formula & symmetry & functional & remark & result \\
\hline
MgHfNbAg intermetallic & No. 99 & hybrid DFT (HSE06) & doubtful: it includes the strain energy of another functional's geometry & formation energy 0.05 eV/atom \\
calcium gold selenide (Ca$_{4}$Au$_{2}$Se) & No. 11 & DFT-PBEsol & - & density of states within about 0.4 eV of the Fermi energy 0.562 states/eV per atom \\
La2In2Ge2O & I4/mmm & DFT (r2SCAN) & without LO-TO splitting & highest phonon wavenumber at q = 0 (without LO–TO splitting) 271 cm^-1 \\
Ca$_{4}$GeSnTe$_{6}$ & No. 12 & DFT (r2SCAN) & - & m$_{h}$* (harmonic average over directions) 0.306 m₀ \\